DFT results

compound  case  method  remark  ΔE<sub>TS</sub> relative to the clean surface (gas-phase reference for both) [eV]
the reaction Ru(Me-amd)2(CO)2* → Ru(CH3NC(CH3)NCH2)(Me-amd)(CO)2* + H* on Ru(10-15) precovered with 5.9 O per nm²  1.69 nm² cell, Me-amd: N,N'-dimethylacetamidinate  RPBE//rev-vdW-DF2  the layer rearranges into a higher form than its reference, and a lower one may exist; the search may have missed a lower arrangement of the layer; it binds differently on the clean surface  2.41
elementary step HCOOH* → CHOH* + O* on Ir(111) precovered with 1.9 cyclopentadienyl groups per nm²  A = 1.61 nm²  r²SCAN+rVV10//rev-vdW-DF2  the same calculation in rev-vdW-DF2 missed its lab check on clean surfaces' barriers; the layer has a lower arrangement that the search missed; the clean surface's cell may differ in width  -0.01